Calculated properties

Calculations on InGa2N2As (Imm2, no. 44) with HSE06 yield a volume of 16 Å³ per atom.

With GLLB-SC, we obtain for a 2D slab of WMoSSe3 (P21/m, no. 11) (2-layer) a calculated smallest direct gap of 2.003 eV.

With TM, we obtain for the ZrGa2Al3 (001) surface (C2/c, no. 15) (15.6-Å-thick slab) (remark: doubtful: it includes the strain energy of another functional's geometry) a surface energy of 1.1 J/m².

Calculations on MgCdZnS3 (Imm2, no. 44) with PBEsol yield a shear modulus (Hill average) of 21.48 GPa, a Young's modulus (Hill average) of 58.11 GPa, a Poisson's ratio (Hill average) of 0.352, a longitudinal speed of sound in a polycrystal of 5.020 km/s, a transverse speed of sound in a polycrystal of 2.398 km/s and an elastic Debye temperature of 286.1 K.